First-principles data

Crystal  Space group  System  Method  Result
rhombohedral TlScSe2  R-3m  temperature: 900, carriers: electrons, doping: 19  r2SCAN  thermoelectric power factor (PF) anisotropy ratio, best/worst axis, with electron doping optimised for the best axis (AMSET, T = 900 K) 5.3; zT_max (n-type, 900 K, assumed κ_lat) 0.79; electron DP constant 2.0 eV; ε_inf specified in the AMSET settings 8.8; ε_static as supplied to AMSET 27.6; effective polar-optical-phonon (POP) energy 21 meV
2H-WTe2  -  temperature: 900, carriers: electrons, doping: 19  r2SCAN  thermoelectric power factor (PF) anisotropy ratio, best/worst axis, with electron doping optimised for the best axis (AMSET, T = 900 K) 4.3; zT_max (n-type, 900 K, assumed κ_lat) 4.14; electron DP constant 2.2 eV; ε_inf specified in the AMSET settings 14.4
cubic Ag3TaSe4  P-43m  temperature: 900, carriers: electrons, doping: 19  r2SCAN  thermoelectric power factor (PF) anisotropy ratio, best/worst axis, with electron doping optimised for the best axis (AMSET, T = 900 K) 1.0; zT_max (n-type, 900 K, assumed κ_lat) 0.57; electron DP constant 2.7 eV; ε_inf specified in the AMSET settings 5.2